DFT results

r²SCAN ΔSCF on r²SCAN+rVV10 geometries gives a surface Al atom (bonded to 3 N, and to Cl of the adsorbate; 1.8 Å below the adsorbate-free surface's top heavy atom) beside intact adsorbed SiMe3Cl on (0001)-oriented AlN with three-quarters of a monolayer of fluorine atoms, referenced to the topmost aluminum layer (areal coverage of 1.00 per square nanometer) (remark: its lab check passed, but had no case like this; the slab has an unscreened polarization field; the slab's own field lowers the top's lines by roughly 0.55 eV against the substrate's; its calibration, in a metal, may not carry over; at best metastable, as a reacted form is lower; a bond of the surface opens) a core-level Al 2p3/2 binding energy (from the vacuum level of the adsorbate-free surface, calibrated to one measured line) of 80.52 eV.